First-principles data

| crystal | system | theory | remark | result |
|---|---|---|---|---|
| free-standing hexagonal BN monolayer with one B atom replaced by Ru | - | r2SCAN+rVV10 | depends on the cell's size; a lower bound, as the guest's own compounds aren't counted; not checked against measurements | neutral defect formation energy under B-rich conditions, with μ_Ru referenced to hcp Ru 7.87 eV; neutral defect formation energy under N-rich conditions, with μ_Ru referenced to hcp Ru 5.18 eV |
| adsorbate-free Ir(111) surface | ordered monolayer of the thiol C12H10S (R-SH → RS* + ½ H2, R = biphenyl-4-yl) | r2SCAN+rVV10 on rev-vdW-DF2 geometries | not checked against measurements; a thicker slab probably binds a little more strongly; a small difference, which magnifies errors | ΔE per added molecule (3.93 → 4.49 molecules/nm², ΔE < 0 favorable) -1.0 eV; ΔE per added molecule (4.49 → 5.24 molecules/nm², ΔE < 0 favorable) -1.5 eV |
| isolated Cr adatom on Ru(10$\bar{1}$0) | - | transition-state theory on RPBE with PBEsol's prefactor | the same calculation in r2SCAN+rVV10 missed its lab check on barriers; the slab's magnetism may be an artefact | per-path rate constant for hopping in the lowest-barrier direction at 25 °C 1.2e+10 s⁻¹; per-path rate constant for hopping in the lowest-barrier direction at 100 °C 3.9e+10 s⁻¹; per-path rate constant for hopping in the lowest-barrier direction at 250 °C 1.5e+11 s⁻¹ |
| amorphous In-Ga-Zn-O (In:Ga:Zn = 1:3:6) | O atom (neighbours Ga at 1.81 Å (which has 3 O), Ga at 1.88 Å (4 O), Zn at 1.98 Å (4 O); 2.61 Å from the defect) at an O vacancy holding two H (charge 0; as two H on metals; the missing O was bonded to 2 Ga and 1 Zn; nearest metals Ga at 1.8 Å, Ga at 1.9 Å, Zn at 2.5 Å, Ga at 2.6 Å and Zn at 3.2 Å) | HSE06 ΔSCF on r2SCAN geometries | not checked against measurements; a learned potential made the glass | O 1s BE shift vs. mean O BE of the defect-free film 0.29 eV |